Zr$_{2}$Sn in Pnma, (0 1 1) face by DFT-r2SCAN => surface energy per unit area 1.60 J m⁻²
LiTa$_{2}$B$_{6}$ in P6/mmm, (30$\bar{3}$2) face by DFT-r2SCAN => surface energy per unit area 2.85 J m⁻²
CaWN$_{2}$ in P6$_{3}$/mmc, (0001) face by r2SCAN+rVV10 => surface energy per unit area 2.18 J m⁻²
Ba4As2Te in Cc, (010) surface by r2SCAN+rVV10 => surface energy per unit area 0.67 J m⁻²
SrPt5Ge2 in Immm, (103) surface by DFT-r2SCAN => surface energy per unit area 1.07 J m⁻²
Ta$_{3}$CuC$_{2}$S$_{2}$ in R$\bar{3}$m, (0001) face by DFT-r2SCAN => surface energy per unit area 0.54 J m⁻²
Sc$_{2}$TaRe$_{3}$ in R$\bar{3}$m, (01$\bar{1}$2) face by DFT-r2SCAN => surface energy per unit area 2.80 J m⁻²
ZrZn$_{3}$Al$_{4}$ in P4/mmm, (1 0 1) face by DFT-r2SCAN => surface energy per unit area 1.19 J m⁻²
Ni$_{3}$Ga$_{2}$Ge in P6/mmm, (0001) face, NM calculation by DFT-r2SCAN => surface energy per unit area 1.29 J m⁻²
TiO$_{2}$ in Pbca, (4 1 1) face by DFT-r2SCAN => surface energy per unit area 1.00 J m⁻² [experimental value: TiO2 (rutile, P42/mnm): mean surface energy 2.2 J/m² (calorimetry)]
Al$_{4}$RhF$_{15}$ in R$\bar{3}$, (10$\bar{1}$1) face by DFT-r2SCAN (remark: may be polar) => surface energy per unit area 1.23 J m⁻²
TiTaMo4 in P4/mmm, (102) surface by DFT-r2SCAN => surface energy per unit area 3.06 J m⁻²
DyScS$_{3}$ in Pnma, (1 0 1) face by r2SCAN+rVV10 => surface energy per unit area 0.96 J m⁻²
Hf$_{5}$Ti$_{2}$Sn$_{2}$N$_{6}$ in P$\bar{3}$m1, (0001) face by DFT-r2SCAN => surface energy per unit area 0.40 J m⁻²
ArHgXe34 in P-6m2, (30-32) surface by r2SCAN+rVV10 => surface energy per unit area 0.08 J m⁻²
Ag$_{2}$Ga$_{2}$Te$_{3}$S in C2, (2 0 $\bar{1}$) face by r2SCAN+rVV10 => surface energy per unit area 0.47 J m⁻²
Co$_{3}$GeSi$_{2}$ in P6/mmm, (20$\bar{2}$1) face, NM calculation by DFT-r2SCAN => surface energy per unit area 2.07 J m⁻²
AgMg2InS4 in Cm, (11-2) surface by DFT-r2SCAN => surface energy per unit area 0.54 J m⁻²
Ba3NTe in Cmcm, (010) surface by DFT-r2SCAN => surface energy per unit area 0.13 J m⁻²
LaWN3 in Pna21, (100) surface by DFT-r2SCAN => surface energy per unit area 1.54 J m⁻²
Mg$_{3}$CdO$_{4}$ in Pmn2$_{1}$, (1 0 0) face by DFT-r2SCAN => surface energy per unit area 1.37 J m⁻²
Ta$_{6}$Ni$_{16}$Ge$_{3}$Si$_{4}$ in I4/mmm, (1 1 0) face, NM calculation by DFT-r2SCAN => surface energy per unit area 2.54 J m⁻²
NaMg$_{2}$GaTe$_{4}$ in I$\bar{4}$2m, (1 0 3) face by r2SCAN+rVV10 => surface energy per unit area 0.48 J m⁻²
Cs$_{2}$KYH$_{6}$ in P4/mmm, (1 1 0) face by DFT-r2SCAN => surface energy per unit area 0.21 J m⁻²
Nd$_{8}$O$_{9}$Se$_{3}$ in P2$_{1}$/m, (4 0 1) face by DFT-r2SCAN => surface energy per unit area 0.74 J m⁻²
LiIrCuZn$_{3}$ in P3m1, (01$\bar{1}$2) face by DFT-r2SCAN => surface energy per unit area 1.30 J m⁻²
PbZn$_{8}$Be$_{8}$Ge$_{15}$N$_{32}$ in P$\bar{4}$, (1 1 0) face by DFT-r2SCAN => surface energy per unit area 1.99 J m⁻²
Y$_{5}$Hf$_{3}$N$_{8}$ in P4/mmm, (0 0 1) face by DFT-r2SCAN => surface energy per unit area 1.28 J m⁻²
V$_{2}$O$_{5}$ in P4/nmm, (1 0 2) face by DFT-r2SCAN => surface energy per unit area 0.22 J m⁻²
Hf4Ge7MoF32 in Pm, (101) surface by r2SCAN+rVV10 => surface energy per unit area 0.16 J m⁻²
Ga3Al5O12 in R3c, (0001) surface by DFT-r2SCAN => surface energy per unit area 1.67 J m⁻²
Cu$_{6}$As in P6$_{3}$/m, (11$\bar{2}$0) face by DFT-r2SCAN => surface energy per unit area 1.09 J m⁻²